First-principles data

Compound, Case, Functional, Remark, Ionic polarization from formal charges [μC/cm²]
perovskite CaTiO3 with 1 La for Ca and 1 Li for Ca in 8 formula units, "lowest arrangement found, stress-free, space group Pm, pseudocubic axes a ≤ b ≤ c", r2SCAN+rVV10, "not checked against measurements; the perovskite cell's tilts and polarity may come from its cation order; the cell is polar, so this may be a frozen ferroelectric's response; includes local shifts around the defects", 20.1
perovskite BaTiO3 with 2 Pb for Ba in 8 formula units, "one quasi-random cell, stress-free, space group Cm, pseudocubic axes a ≤ b ≤ c", r2SCAN+rVV10, "not checked against measurements; the cell is polar, so this may be a frozen ferroelectric's response; includes local shifts around the defects", 28.9